Calculated properties

TASK on r2SCAN geometries predicts that N-doped Ge (Fd-3m, 2.0×10²⁰ cm⁻³, 0.463 at.% substitutional N) (regularly spaced neutral dopants, constrained to the pristine r2SCAN cell, no SO coupling, CBM assigned to the L point) (remark: not checked against measurements) has an energy separation of the Γ valley from the lowest conduction band minimum in the undoped crystal of -0.077 eV, a doping-induced shift of the Γ valley relative to the conduction band edge of 0.083 eV, a position of the conduction band's Δ minimum (k = 0.81 ΓX) with respect to Ec before doping of 0.439 eV and a Δ(E_valley − Ec), doped minus undoped, for the CB valley at 0.81 of Γ→X of -0.054 eV.